Simulation summary

* zinc-blende GaP in F-43m, vacancy of Ga next to a vacancy of P, charge +1, spin 1/2, about Cs symmetry: HSE summed spin population Σρ(Ga) 0.08 electrons, summed spin population Σρ(P) 0.92 electrons
* amorphous SiO₂ with an areal OH density of 4.1 groups/nm², reaction O-H* + O-SiH(NMe2)2* → (O)2SiH(NMe2)* + HNMe2 (later ligand exchange; following O-H* + SiH(NMe2)3 → O-SiH(NMe2)2* + HNMe2; the grafted Si is bonded to one O of the surface), 1.45 nm² supercell: r2SCAN+rVV10 (remark: one patch of a glass that a learned potential made) Si-O bond length of the newly formed bond in the product 1.66 angstrom
* Al2O3 on Al0.25Ga0.75N(0001), N atom (bonded to 3 Ga at 1.97 to 2.02 Å and 1 Al at 2.04 Å; 2.6 Å from the defect's centre; 0.7 Å into the Al0.25Ga0.75N from the interface at the N face (000-1) of Al0.25Ga0.75N) at an O vacancy (charge +2; 1.1 Å into the amorphous Al2O3 from the interface at the N face (000-1) of Al0.25Ga0.75N) in a stack: r2SCAN ΔSCF on HSE06 geometries (remark: atoms' shifts narrowly missed their lab check; one small model of the interface; the glass has partly ordered; includes a wider rearrangement of the stack; not converged with the cell's size) N 1s XPS chemical shift relative to the average binding energy inside defect-free Al₀.₂₅Ga₀.₇₅N 0.53 eV
* HfO₂(001) (monoclinic phase, bare surface), etch step *HfF2 + HF(g) → *HfF2-F + H (on 1 O) (HF splitting its H-F bond; once the site has reacted with 2 HF), 1.06 nm² supercell: r2SCAN+rVV10 (remark: not checked against measurements; a barrierless path may exist; a higher saddle may lie on the way; a lower path may exist; the saddle covers only a later part of the step; the saddle may be that of another motion; the surface is metastable, as it has a lower form) activation energy from the adsorbed state 0.35 eV, energy of the transition state relative to the isolated reactants -0.30 eV